Calculated properties

orthorhombic Pd₅Ti (No. 65) by DFT (LDA) -> near-Fermi-level density of states (DOS, window half-width ≈ 0.2 eV) 0.575 states/eV per atom
monoclinic CNNb₃Ta (No. 8), on the lattice of TaMo3CN by r2SCAN+SOC -> near-Fermi-level density of states (DOS, window half-width ≈ 0.2 eV) 0.595 states/eV per atom
hexagonal OsPTa (No. 189) by r2SCAN+rVV10 -> near-Fermi-level density of states (DOS, window half-width ≈ 0.2 eV) 0.730 states/eV per atom
BaSrNb2O6 (Fm-3m) by TM -> near-Fermi-level density of states (DOS, window half-width ≈ 0.2 eV) 0.250 states/eV per atom
AlCTa₂ MAX phase, +2.4% biaxial strain in the (10-10) plane, other dimensions held by PBEsol+SOC -> near-Fermi-level density of states (DOS, window half-width ≈ 0.2 eV) 0.394 states/eV per atom
tetragonal CaO₂PbS (No. 99) by DFT-PBEsol -> near-Fermi-level density of states (DOS, window half-width ≈ 0.2 eV) 0.187 states/eV per atom
monoclinic CGe₄Si₃ (No. 6), -1.2% biaxial strain in the (100) plane by SCAN -> near-Fermi-level density of states (DOS, window half-width ≈ 0.2 eV) 0.108 states/eV per atom
tetragonal Ir₈PdPt (No. 83) by r2SCAN+SOC -> near-Fermi-level density of states (DOS, window half-width ≈ 0.2 eV) 1.002 states/eV per atom
CdWN2 (P63/mmc) by DFT-PBEsol -> near-Fermi-level density of states (DOS, window half-width ≈ 0.2 eV) 0.136 states/eV per atom
tetragonal Ge₂IrNiPd₂ (No. 115) by vdW-DF-cx -> near-Fermi-level density of states (DOS, window half-width ≈ 0.2 eV) 0.425 states/eV per atom
orthorhombic HfN₄Nb₂W (No. 25) by MS-B86bl -> near-Fermi-level density of states (DOS, window half-width ≈ 0.2 eV) 0.202 states/eV per atom
SnGe (R-3m), at 0.5 GPa by DFT (r2SCAN) -> near-Fermi-level density of states (DOS, window half-width ≈ 0.2 eV) 0.136 states/eV per atom
rhombohedral AgAl₄Si (No. 166) by DFT (LDA) -> near-Fermi-level density of states (DOS, window half-width ≈ 0.2 eV) 0.287 states/eV per atom
orthorhombic Hf₃InTi (No. 44), +3% uniaxial strain along [100], other dimensions held by TPSS -> near-Fermi-level density of states (DOS, window half-width ≈ 0.2 eV) 1.034 states/eV per atom
orthorhombic CuO₃Sr₂ (No. 71) by DFT-PBEsol -> near-Fermi-level density of states (DOS, window half-width ≈ 0.2 eV) 0.117 states/eV per atom, GH 60.02 GPa, isotropic Young's modulus in the Voigt–Reuss–Hill (VRH) scheme 151.9 GPa, νH 0.265, polycrystalline P-wave velocity 5.811 km/s, transverse wave speed cT in a polycrystalline solid 3.286 km/s
RhCo7 (Fm-3m) by DFT-PBEsol -> near-Fermi-level density of states (DOS, window half-width ≈ 0.2 eV) 1.264 states/eV per atom, spin polarization near EF -56.08 %, GH 116.7 GPa, isotropic Young's modulus in the Voigt–Reuss–Hill (VRH) scheme 300.5 GPa, C11 329.5 GPa, C12 189.0 GPa
cubic FeNi₇ (No. 225) by DFT (LDA) -> near-Fermi-level density of states (DOS, window half-width ≈ 0.2 eV) 1.245 states/eV per atom, spin polarization near EF -73.68 %, largest atomic spin magnetic moment 2.634 μB
Zr2PdPt3Al2 (P3m1) by hybrid DFT (HSE06) -> near-Fermi-level density of states (DOS, window half-width ≈ 0.2 eV) 0.446 states/eV per atom
orthorhombic Cu₂PbS₂Se₂Zn (No. 42), on the lattice of Cu2ZnGeS2Se2 by r2SCAN+SOC -> near-Fermi-level density of states (DOS, window half-width ≈ 0.2 eV) 0.164 states/eV per atom
hexagonal AlCuZn₂ (No. 194) by DFT (r2SCAN) -> near-Fermi-level density of states (DOS, window half-width ≈ 0.2 eV) 0.285 states/eV per atom
rhombohedral Al₃As₄B₂N (No. 160), on the lattice of Ga3B2NAs4 by SOGGA -> near-Fermi-level density of states (DOS, window half-width ≈ 0.2 eV) 0.136 states/eV per atom
AgRhCuSi (F-43m) by DFT (r2SCAN) -> near-Fermi-level density of states (DOS, window half-width ≈ 0.2 eV) 0.435 states/eV per atom, average vF 7.619 10⁵ m/s, free-carrier plasma energy averaged over all directions 7.368 eV, (ρλ)_avg over directions 7.573 10⁻¹⁶ Ω m²
rhombohedral O₃V₂ by PBEsol+SOC -> near-Fermi-level density of states (DOS, window half-width ≈ 0.2 eV) 0.311 states/eV per atom, largest atomic spin magnetic moment 1.010 μB, largest magnitude of the atomic orbital moment μL 0.011 μB [measured: ordered moment = 1.2 μB (for V)]
Sc4S (R-3m), at 2 GPa by HISS -> near-Fermi-level density of states (DOS, window half-width ≈ 0.2 eV) 1.000 states/eV per atom